Calculated properties

At the r2SCAN meta-GGA level, Mo3N2 (space group R-3m, no. 166) shows a density of 9.36 g/cm³, an energy above competing phases of 15 meV/atom, a cohesive energy of 5.71 eV/atom and a states at Fermi level of 0.51 per eV per atom.
According to r2SCAN meta-GGA, CuBe8Al7Si8N24 (space group P1, no. 1) has a density of 3.39 g/cm³, an energy above competing phases of 97 meV/atom and a cohesive energy of 5.72 eV/atom.
At the r2SCAN meta-GGA level, Fe3AlC (space group R-3m, no. 166) shows a density of 6.19 g/cm³, an energy above competing phases of 119 meV/atom, a cohesive energy of 5.07 eV/atom and a states at Fermi level of 0.64 per eV per atom.
According to r²SCAN+rVV10, InSiS3 (space group P-31m, no. 162) has a density of 3.63 g/cm³, an energy above competing phases of -1 meV/atom and a cohesive energy of 4.07 eV/atom.